First-principles data

Mg-Ir-In compound Mg₃IrIn₃ (P6₃/mmc), 193Ir Mössbauer spectrum / r2SCAN / ΔEQ(Ir): -1.09 mm/s / EFG Vzz (Ir): -7.09 ×10²¹ V/m² / EFG asymmetry (Ir): 0.00
Hf3GeO8 (I-42m), V on Hf's site, site 4d at 0 0.5 0.25 / r2SCAN with HSE06 band edges / zero-phonon line energy E_ZPL for capture of an electron by the defect with charge 0: 3.19 eV / relaxation energy for electron capture in charge state 0: 1.18 eV / mean phonon energy ħω for electron capture at q = 0: 75 meV / lower-bound Huang-Rhys factor for capture of an electron by the defect with charge 0: 15.8 / classical electron capture barrier ΔEb (initial charge 0): 0.86 eV / peak photon energy emitted if electron capture by the 0 charge state is radiative: 2.01 eV
Mo-Fe-Rh compound MoFe₂Rh₅ (I4/mmm) / r2SCAN + SOC / orbital moment μL of Fe for spins parallel to the c axis: 0.057 Bohr magnetons / orbital moment μL of Fe for spins parallel to the a axis: 0.062 Bohr magnetons
Fe-Ni-Ir compound Fe₆Ni₅Ir (Cmmm) / r2SCAN + SOC / orbital moment μL of Ir for spins parallel to the c axis: 0.052 Bohr magnetons / orbital moment μL of Ir for spins parallel to the a axis: 0.037 Bohr magnetons